Relaxed structures from a DFT study of the etch step (*O)3SiF + H2O(g) → (*O)2SiF(OH) + *OH (H2O breaking the Si-O back bond) on α-quartz SiO2(10-10) with 7.6 vicinal silanols per nm²

They can include metastable forms, forms that only their symmetry keeps from distorting, and reference structures, such as a clean host or a free molecule. Many lattices were held, and may come from another functional. Learned potentials proposed many of the starting structures, and made any amorphous part.

A slab (1 F, 21 H, 70 O and 30 Si atoms), relaxed in r2SCAN+rVV10 with the first 50 atoms held:
122
Lattice="11.1211 0 0 0.9374 11.7659 0 0 0 25" pbc="T T F"
O 2.27 1.44 6
O 9.13 3.794 6
O 4.869 6.147 6
O 11.729 8.5 6
O 7.468 10.853 6
H 9.507 0.821 6.15
H 1.326 1.627 6.058
H 5.245 3.174 6.15
H 8.186 3.98 6.058
H 0.985 5.527 6.15
H 3.925 6.333 6.058
H 7.845 7.88 6.15
H 10.785 8.686 6.058
H 3.584 10.234 6.15
H 6.524 11.04 6.058
O 10.154 1.363 6.607
O 5.893 3.716 6.607
O 1.633 6.069 6.607
O 8.493 8.422 6.607
O 4.232 10.776 6.607
Si 2.844 0.477 7.166
Si 9.704 2.83 7.166
Si 5.443 5.183 7.166
Si 1.182 7.536 7.166
Si 8.042 9.889 7.166
O 4.239 1.069 7.729
O 11.099 3.422 7.729
O 6.838 5.776 7.729
O 2.577 8.129 7.729
O 9.437 10.482 7.729
O 1.736 0.404 8.335
O 8.596 2.757 8.335
O 4.335 5.111 8.335
O 11.195 7.464 8.335
O 6.935 9.817 8.335
O 6.589 1.14 8.897
O 2.328 3.493 8.897
O 9.188 5.846 8.897
O 4.928 8.199 8.897
O 11.788 10.553 8.897
Si 5.005 1.33 9.123
Si 0.744 3.684 9.123
Si 7.604 6.037 9.123
Si 3.343 8.39 9.123
Si 10.203 10.743 9.123
Si 8.002 1.723 9.425
Si 3.741 4.076 9.425
Si 10.601 6.429 9.425
Si 6.34 8.782 9.425
Si 2.079 11.135 9.425
O 9.007 0.483 9.654
O 4.746 2.836 9.651
O 0.484 5.189 9.653
O 7.343 7.543 9.654
O 3.083 9.895 9.656
O 4.453 0.286 10.234
O 11.314 2.633 10.217
O 7.066 4.992 10.225
O 2.797 7.34 10.219
O 9.624 9.689 10.198
O 0.943 0.15 10.82
O 7.813 2.515 10.819
O 3.54 4.855 10.819
O 10.396 7.213 10.816
O 6.113 9.561 10.82
Si 0.626 1.627 11.4
Si 7.535 3.998 11.403
Si 3.213 6.327 11.399
Si 10.04 8.683 11.386
Si 5.844 11.043 11.412
O 1.964 2.186 12.114
O 8.89 4.564 12.092
O 4.546 6.872 12.14
O 11.362 9.274 12.105
O 7.215 11.586 12.07
O 10.514 1.532 12.431
O 1.949 6.225 12.397
O 8.785 8.555 12.389
O 6.324 3.936 12.468
O 4.651 10.945 12.509
O 4.366 2.309 13.214
O 2.632 9.312 13.213
O 9.547 11.661 13.28
O 11.194 4.653 13.425
O 6.898 6.966 13.388
Si 7.029 0.169 13.46
Si 2.786 2.544 13.454
Si 9.605 4.912 13.502
Si 5.31 7.192 13.526
Si 1.059 9.597 13.452
Si 5.8 2.937 13.626
Si 4.063 9.942 13.625
Si 10.03 0.584 13.655
Si 1.537 5.308 13.668
Si 8.338 7.668 13.671
O 6.861 1.739 13.808
O 2.596 4.105 13.823
O 9.396 6.464 13.884
O 5.088 8.743 13.913
O 0.909 11.148 13.86
O 2.362 1.615 14.716
O 9.024 3.944 14.687
O 4.769 6.221 14.725
O 11.679 8.628 14.672
O 7.37 11.038 14.675
O 10.068 1.429 15.027
H 1.438 1.519 14.98
H 9.675 2.325 15.01
H 8.098 4.028 14.958
O 1.716 6.188 15.016
H 3.832 6.286 14.982
H 1.287 7.07 15.018
O 8.441 8.572 15.001
H 10.76 8.703 14.974
H 8.004 9.456 14.997
F 3.894 10.722 14.984
O 5.809 3.717 15.05
H 5.404 4.613 15.053
H 6.767 11.545 15.292
H 3.935 0.866 15.761
O 4.838 0.817 16.116
H 5.124 1.734 16.223

A slab (1 F, 21 H, 70 O and 30 Si atoms), relaxed in r2SCAN+rVV10 with the first 50 atoms held:
122
Lattice="11.1211 0 0 0.9374 11.7659 0 0 0 25" pbc="T T F"
O 2.27 1.44 6
O 9.13 3.794 6
O 4.869 6.147 6
O 11.729 8.5 6
O 7.468 10.853 6
H 9.507 0.821 6.15
H 1.326 1.627 6.058
H 5.245 3.174 6.15
H 8.186 3.98 6.058
H 0.985 5.527 6.15
H 3.925 6.333 6.058
H 7.845 7.88 6.15
H 10.785 8.686 6.058
H 3.584 10.234 6.15
H 6.524 11.04 6.058
O 10.154 1.363 6.607
O 5.893 3.716 6.607
O 1.633 6.069 6.607
O 8.493 8.422 6.607
O 4.232 10.776 6.607
Si 2.844 0.477 7.166
Si 9.704 2.83 7.166
Si 5.443 5.183 7.166
Si 1.182 7.536 7.166
Si 8.042 9.889 7.166
O 4.239 1.069 7.729
O 11.099 3.422 7.729
O 6.838 5.776 7.729
O 2.577 8.129 7.729
O 9.437 10.482 7.729
O 1.736 0.404 8.335
O 8.596 2.757 8.335
O 4.335 5.111 8.335
O 11.195 7.464 8.335
O 6.935 9.817 8.335
O 6.589 1.14 8.897
O 2.328 3.493 8.897
O 9.188 5.846 8.897
O 4.928 8.199 8.897
O 11.788 10.553 8.897
Si 5.005 1.33 9.123
Si 0.744 3.684 9.123
Si 7.604 6.037 9.123
Si 3.343 8.39 9.123
Si 10.203 10.743 9.123
Si 8.002 1.723 9.425
Si 3.741 4.076 9.425
Si 10.601 6.429 9.425
Si 6.34 8.782 9.425
Si 2.079 11.135 9.425
O 0.484 5.19 9.649
O 9.006 0.482 9.653
O 4.745 2.834 9.654
O 7.346 7.543 9.656
O 3.084 9.896 9.653
O 4.441 0.281 10.225
O 0.224 2.639 10.238
O 7.025 4.977 10.191
O 2.806 7.349 10.236
O 9.632 9.683 10.19
O 0.958 0.161 10.822
O 7.795 2.501 10.818
O 3.544 4.865 10.819
O 10.407 7.214 10.818
O 6.111 9.552 10.822
Si 0.699 1.648 11.423
Si 7.475 3.985 11.374
Si 3.231 6.334 11.418
Si 10.112 8.704 11.372
Si 5.823 11.032 11.394
O 8.819 4.574 12.047
O 11.472 9.295 12.022
O 2.072 2.188 12.094
O 7.187 11.574 12.059
O 4.565 6.89 12.151
O 6.254 3.886 12.418
O 1.987 6.237 12.444
O 8.919 8.633 12.446
O 10.626 1.583 12.504
O 4.627 10.917 12.487
O 9.591 11.684 13.078
O 11.167 4.58 13.218
O 6.966 7.06 13.216
O 2.636 9.3 13.304
Si 7.094 0.18 13.373
O 4.363 2.323 13.393
Si 9.597 4.87 13.428
Si 1.054 9.604 13.439
Si 2.762 2.546 13.524
Si 5.386 7.205 13.507
Si 10.032 0.599 13.642
Si 1.455 5.269 13.631
Si 8.41 7.656 13.631
Si 4.082 9.926 13.632
Si 5.829 2.943 13.666
O 6.868 1.712 13.809
O 9.434 6.427 13.827
O 2.531 4.104 13.895
O 12.008 11.141 13.878
O 5.11 8.744 13.956
O 9.034 3.926 14.634
O 11.573 8.625 14.606
O 7.504 10.994 14.612
O 2.115 1.706 14.735
O 4.999 6.192 14.7
H 2.304 0.77 14.86
H 8.1 4.002 14.9
H 0.931 7.037 14.897
H 10.659 8.758 14.908
F 3.953 10.816 14.947
O 9.785 1.337 15.041
H 9.56 2.287 15.007
O 6.03 3.792 15.029
H 5.647 4.705 14.992
O 1.306 6.131 14.999
O 8.48 8.49 15.018
H 8.086 9.387 14.978
H 7.249 11.466 15.41
H 4.373 6.402 15.467
H 2.53 6.303 16.178
O 3.367 6.54 16.639
H 3.495 5.879 17.327

A slab (1 F, 21 H, 70 O and 30 Si atoms), relaxed in r2SCAN+rVV10 with the first 50 atoms held:
122
Lattice="11.1211 0 0 0.9374 11.7659 0 0 0 25" pbc="T T F"
O 2.27 1.44 6
O 9.13 3.794 6
O 4.869 6.147 6
O 11.729 8.5 6
O 7.468 10.853 6
H 9.507 0.821 6.15
H 1.326 1.627 6.058
H 5.245 3.174 6.15
H 8.186 3.98 6.058
H 0.985 5.527 6.15
H 3.925 6.333 6.058
H 7.845 7.88 6.15
H 10.785 8.686 6.058
H 3.584 10.234 6.15
H 6.524 11.04 6.058
O 10.154 1.363 6.607
O 5.893 3.716 6.607
O 1.633 6.069 6.607
O 8.493 8.422 6.607
O 4.232 10.776 6.607
Si 2.844 0.477 7.166
Si 9.704 2.83 7.166
Si 5.443 5.183 7.166
Si 1.182 7.536 7.166
Si 8.042 9.889 7.166
O 4.239 1.069 7.729
O 11.099 3.422 7.729
O 6.838 5.776 7.729
O 2.577 8.129 7.729
O 9.437 10.482 7.729
O 1.736 0.404 8.335
O 8.596 2.757 8.335
O 4.335 5.111 8.335
O 11.195 7.464 8.335
O 6.935 9.817 8.335
O 6.589 1.14 8.897
O 2.328 3.493 8.897
O 9.188 5.846 8.897
O 4.928 8.199 8.897
O 11.788 10.553 8.897
Si 5.005 1.33 9.123
Si 0.744 3.684 9.123
Si 7.604 6.037 9.123
Si 3.343 8.39 9.123
Si 10.203 10.743 9.123
Si 8.002 1.723 9.425
Si 3.741 4.076 9.425
Si 10.601 6.429 9.425
Si 6.34 8.782 9.425
Si 2.079 11.135 9.425
O 9.007 0.483 9.654
O 4.746 2.836 9.651
O 0.484 5.189 9.653
O 7.344 7.543 9.653
O 3.082 9.895 9.656
O 4.453 0.286 10.234
O 11.314 2.633 10.217
O 7.067 4.992 10.225
O 2.796 7.34 10.217
O 9.625 9.689 10.2
O 0.944 0.15 10.82
O 7.814 2.516 10.819
O 3.54 4.855 10.819
O 10.396 7.212 10.816
O 6.114 9.561 10.82
Si 0.625 1.627 11.4
Si 7.536 3.998 11.404
Si 3.211 6.328 11.398
Si 10.039 8.683 11.387
Si 5.844 11.043 11.411
O 1.962 2.184 12.116
O 8.89 4.564 12.095
O 4.544 6.873 12.14
O 11.36 9.271 12.11
O 7.215 11.586 12.069
O 10.511 1.528 12.428
O 1.946 6.227 12.394
O 8.782 8.554 12.388
O 6.323 3.936 12.466
O 4.648 10.945 12.506
O 4.366 2.309 13.212
O 2.63 9.313 13.214
O 9.546 11.658 13.284
O 11.193 4.656 13.429
O 6.896 6.966 13.386
Si 7.027 0.17 13.46
Si 2.787 2.545 13.453
Si 9.604 4.914 13.506
Si 5.308 7.194 13.525
Si 1.057 9.597 13.456
Si 5.8 2.937 13.626
Si 4.062 9.944 13.623
Si 10.028 0.585 13.655
Si 1.536 5.31 13.667
Si 8.335 7.669 13.672
O 6.862 1.74 13.807
O 2.597 4.107 13.818
O 9.395 6.467 13.887
O 5.089 8.746 13.91
O 0.907 11.148 13.862
O 2.366 1.621 14.719
O 9.025 3.946 14.692
O 4.767 6.223 14.725
O 11.682 8.63 14.679
O 7.364 11.041 14.674
O 10.068 1.434 15.024
H 1.443 1.529 14.987
H 9.676 2.331 15.006
O 5.809 3.72 15.049
H 8.097 4.025 14.96
O 1.72 6.188 15.015
H 3.829 6.286 14.98
H 1.291 7.07 15.021
O 8.435 8.573 15.001
H 10.762 8.701 14.981
H 7.997 9.455 14.998
F 3.894 10.726 14.981
H 5.405 4.615 15.051
H 6.754 11.545 15.285
H 3.923 0.895 15.757
O 4.826 0.821 16.109
H 5.13 1.728 16.237

A slab (1 F, 21 H, 70 O and 30 Si atoms), relaxed in r2SCAN+rVV10 with the first 50 atoms held:
122
Lattice="11.1211 0 0 0.9374 11.7659 0 0 0 25" pbc="T T F"
O 2.27 1.44 6
O 9.13 3.794 6
O 4.869 6.147 6
O 11.729 8.5 6
O 7.468 10.853 6
H 9.507 0.821 6.15
H 1.326 1.627 6.058
H 5.245 3.174 6.15
H 8.186 3.98 6.058
H 0.985 5.527 6.15
H 3.925 6.333 6.058
H 7.845 7.88 6.15
H 10.785 8.686 6.058
H 3.584 10.234 6.15
H 6.524 11.04 6.058
O 10.154 1.363 6.607
O 5.893 3.716 6.607
O 1.633 6.069 6.607
O 8.493 8.422 6.607
O 4.232 10.776 6.607
Si 2.844 0.477 7.166
Si 9.704 2.83 7.166
Si 5.443 5.183 7.166
Si 1.182 7.536 7.166
Si 8.042 9.889 7.166
O 4.239 1.069 7.729
O 11.099 3.422 7.729
O 6.838 5.776 7.729
O 2.577 8.129 7.729
O 9.437 10.482 7.729
O 1.736 0.404 8.335
O 8.596 2.757 8.335
O 4.335 5.111 8.335
O 11.195 7.464 8.335
O 6.935 9.817 8.335
O 6.589 1.14 8.897
O 2.328 3.493 8.897
O 9.188 5.846 8.897
O 4.928 8.199 8.897
O 11.788 10.553 8.897
Si 5.005 1.33 9.123
Si 0.744 3.684 9.123
Si 7.604 6.037 9.123
Si 3.343 8.39 9.123
Si 10.203 10.743 9.123
Si 8.002 1.723 9.425
Si 3.741 4.076 9.425
Si 10.601 6.429 9.425
Si 6.34 8.782 9.425
Si 2.079 11.135 9.425
O 3.081 9.895 9.649
O 9.006 0.483 9.654
O 4.741 2.833 9.663
O 0.485 5.19 9.65
O 7.348 7.543 9.651
O 4.462 0.25 10.172
O 11.313 2.643 10.231
O 7.03 4.991 10.213
O 2.775 7.343 10.219
O 9.668 9.701 10.24
O 0.946 0.16 10.813
O 7.793 2.508 10.818
O 3.549 4.87 10.818
O 10.401 7.21 10.82
O 6.125 9.556 10.822
Si 0.614 1.621 11.408
Si 7.417 3.969 11.397
Si 3.157 6.325 11.408
Si 10.042 8.668 11.419
Si 5.826 11.045 11.383
O 7.203 11.597 12.054
O 1.928 2.209 12.158
O 8.716 4.548 12.168
O 4.431 6.925 12.213
O 11.335 9.208 12.238
O 10.483 1.475 12.419
O 6.138 3.834 12.378
O 1.876 6.154 12.376
O 8.752 8.523 12.383
O 4.57 11.054 12.375
H 4.645 11.145 13.337
O 11.061 4.64 13.394
O 6.788 7.035 13.387
O 9.492 11.686 13.399
Si 6.969 0.18 13.458
O 4.245 2.314 13.483
Si 9.476 4.884 13.549
Si 2.649 2.55 13.561
Si 5.202 7.186 13.599
Si 10.002 0.601 13.694
Si 5.728 2.948 13.674
Si 1.391 5.312 13.673
Si 8.259 7.662 13.664
Si 0.84 9.541 13.689
O 6.765 1.727 13.834
O 2.405 9.139 13.775
O 2.423 4.098 13.949
O 9.269 6.436 13.93
O 11.945 11.132 13.961
O 4.934 8.669 14.186
O 7.298 10.992 14.648
O 2.067 1.572 14.745
O 4.711 6.109 14.734
O 8.938 3.92 14.753
Si 3.636 9.412 14.779
O 11.242 8.678 14.865
H 6.371 11.089 14.91
O 10.123 1.513 15.022
H 1.133 1.676 14.999
H 9.676 2.388 15.02
O 5.969 3.813 15.02
H 7.993 3.95 14.995
O 1.494 6.229 14.998
O 8.385 8.574 14.997
H 10.283 8.735 15.045
H 7.956 9.459 14.976
O 4.143 10.94 14.991
H 3.572 11.745 15.025
H 5.503 4.678 15.064
H 3.803 6.17 15.07
H 0.978 7.056 15.067
F 3.261 8.788 16.181

A slab (1 F, 21 H, 70 O and 30 Si atoms), relaxed in r2SCAN+rVV10 with the first 50 atoms held:
122
Lattice="11.1211 0 0 0.9374 11.7659 0 0 0 25" pbc="T T F"
O 2.27 1.44 6
O 9.13 3.794 6
O 4.869 6.147 6
O 11.729 8.5 6
O 7.468 10.853 6
H 1.326 1.627 6.058
H 8.186 3.98 6.058
H 3.925 6.333 6.058
H 10.785 8.686 6.058
H 6.524 11.04 6.058
H 9.506 0.821 6.15
H 5.246 3.174 6.15
H 0.985 5.527 6.15
H 7.845 7.88 6.15
H 3.584 10.234 6.15
O 10.154 1.363 6.607
O 5.894 3.716 6.607
O 1.632 6.069 6.607
O 8.493 8.422 6.607
O 4.232 10.776 6.607
Si 2.844 0.477 7.166
Si 9.704 2.83 7.166
Si 5.443 5.183 7.166
Si 1.182 7.536 7.166
Si 8.042 9.89 7.166
O 4.239 1.069 7.729
O 11.099 3.422 7.729
O 6.838 5.776 7.729
O 2.577 8.129 7.729
O 9.437 10.482 7.729
O 1.736 0.404 8.334
O 8.596 2.757 8.334
O 4.335 5.11 8.334
O 11.196 7.464 8.334
O 6.935 9.817 8.334
O 6.589 1.14 8.897
O 2.328 3.493 8.897
O 9.188 5.846 8.897
O 4.928 8.199 8.897
O 11.788 10.552 8.897
Si 5.005 1.33 9.123
Si 0.744 3.684 9.123
Si 7.604 6.037 9.123
Si 3.343 8.39 9.123
Si 10.203 10.743 9.123
Si 8.002 1.723 9.425
Si 3.741 4.076 9.425
Si 10.601 6.429 9.425
Si 6.34 8.782 9.425
Si 2.079 11.135 9.425
O 9.009 0.484 9.649
O 4.741 2.833 9.658
O 0.479 5.185 9.656
O 7.348 7.545 9.651
O 3.083 9.896 9.662
O 4.448 0.26 10.181
O 11.316 2.617 10.211
O 7.026 4.984 10.202
O 2.777 7.344 10.222
O 9.679 9.7 10.236
O 1.005 0.148 10.839
O 7.795 2.507 10.816
O 3.535 4.861 10.816
O 10.414 7.214 10.819
O 6.111 9.559 10.82
Si 0.597 1.622 11.413
Si 7.44 3.977 11.391
Si 3.197 6.329 11.408
Si 10.085 8.68 11.417
Si 5.77 11.033 11.394
H 3.64 11.132 11.97
O 8.758 4.571 12.115
O 4.53 6.91 12.121
O 7.09 11.573 12.149
O 1.906 2.199 12.17
O 11.404 9.223 12.192
O 10.438 1.451 12.376
O 6.185 3.851 12.396
O 1.963 6.188 12.436
O 8.812 8.569 12.4
O 4.5 11.027 12.401
O 11.103 4.634 13.314
O 6.872 7.014 13.321
O 4.259 2.336 13.408
O 9.441 11.676 13.389
Si 6.915 0.165 13.523
Si 9.526 4.902 13.494
Si 5.287 7.212 13.511
Si 2.668 2.539 13.559
Si 0.91 9.574 13.645
Si 9.949 0.601 13.673
Si 5.732 2.959 13.676
Si 1.419 5.307 13.69
Si 8.318 7.67 13.654
O 2.497 9.272 13.679
O 6.752 1.727 13.866
O 9.349 6.454 13.888
O 11.917 11.155 13.931
O 2.424 4.074 13.973
O 5.045 8.726 14.01
O 2.149 1.516 14.725
O 8.965 3.948 14.697
O 4.752 6.178 14.665
Si 3.757 9.426 14.69
O 7.277 10.992 14.731
O 11.343 8.678 14.816
H 6.321 11.011 14.914
O 10.07 1.521 14.99
H 1.23 1.591 15.027
H 9.643 2.406 14.982
O 5.926 3.832 15.021
H 8.03 4.011 14.962
H 5.475 4.705 15.037
O 1.422 6.189 15.032
O 8.411 8.557 15.003
H 10.394 8.752 15.027
H 7.967 9.435 15.004
H 3.757 11.704 15.01
H 0.959 7.049 15.059
H 3.975 6.43 15.185
O 4.2 10.862 15.247
F 3.393 8.515 15.946
